compound	symmetry	functional	result
CuGeTeO6	C2	r²SCAN	bulk modulus K 140 GPa
CaAl2C2	P-3m1	r²SCAN	density ρ 3.02 g/cm3; crystal binding energy relative to isolated atoms 5.25 eV per atom